Calculated properties

Q: What does DFT (LDA) give for HgSiF6 (R-3)?
A: The volume is 11 Å³/atom.